DFT results

[r2SCAN meta-GGA] Cu2 Hf1 P2 (space group P-3m1): λ_dip (reflectance) = 620 nm, reflectivity at the dip wavelength = 42 %
[r2SCAN+rVV10] Cs1 Se2 U1 (space group R-3m): λ_dip (reflectance) = 670 nm, reflectivity at the dip wavelength = 11 %
[r2SCAN+rVV10] inverse perovskite Ba₃PbO (space group Pm-3m): λ_dip (reflectance) = 430 nm, reflectivity at the dip wavelength = 33 %
[r2SCAN+rVV10] Ba1 Bi4 Mg6 (space group I4/mmm): λ_dip (reflectance) = 460 nm, reflectivity at the dip wavelength = 42 %
[r2SCAN meta-GGA] Co1 Fe6 Rh1 (space group P4/mmm): λ_dip (reflectance) = 400 nm, reflectivity at the dip wavelength = 50 %
[r2SCAN meta-GGA] Cu3 Se4 Ti1 (space group P-43m): λ_dip (reflectance) = 390 nm, reflectivity at the dip wavelength = 24 %
[r2SCAN meta-GGA] Pt1 Rh5 Zr6 (space group Immm): λ_dip (reflectance) = 490 nm, reflectivity at the dip wavelength = 36 %
[r2SCAN meta-GGA] Al3 Ca2 Ni1 (space group R-3m): λ_dip (reflectance) = 600 nm, reflectivity at the dip wavelength = 58 %
[r2SCAN meta-GGA] Mg1 Ni2 Sn1 (space group P6₃/mmc): λ_dip (reflectance) = 650 nm, reflectivity at the dip wavelength = 35 %
[r2SCAN meta-GGA] Au1 O7 Y4 (space group C2/m): λ_dip (reflectance) = 660 nm, reflectivity at the dip wavelength = 10 %
[r2SCAN meta-GGA] Ag1 La1 (space group Cmcm): λ_dip (reflectance) = 420 nm, reflectivity at the dip wavelength = 42 %
[r2SCAN meta-GGA] As1 S1 Sn2 (space group R-3m): λ_dip (reflectance) = 420 nm, reflectivity at the dip wavelength = 63 %
[r2SCAN+rVV10] ordered YTe₀.₂Se₀.₈ (space group C2/m): λ_dip (reflectance) = 400 nm, reflectivity at the dip wavelength = 8 %
[r2SCAN meta-GGA] Al3 Co1 Hf3 Pd2 (space group P-62m): λ_dip (reflectance) = 460 nm, reflectivity at the dip wavelength = 49 %
[r2SCAN meta-GGA] Er1 Ge1 Mn1 (space group Pnma): λ_dip (reflectance) = 610 nm, reflectivity at the dip wavelength = 42 %
[r2SCAN meta-GGA] Ca1 Cu3 Ga4 (space group P4/mmm): λ_dip (reflectance) = 620 nm, reflectivity at the dip wavelength = 69 %